DFT results

The (001) face of lanthanum nickel silicide (La2Ni3Si2) in C2/m (11.9 Å film) was studied in HISS+SOC, where its work function equals 3.6 eV. The (110) face of ruthenium boride (RuB) in I4_1md (5.0 Å film) was studied in optPBE-vdW, where its work function equals 4.9 eV.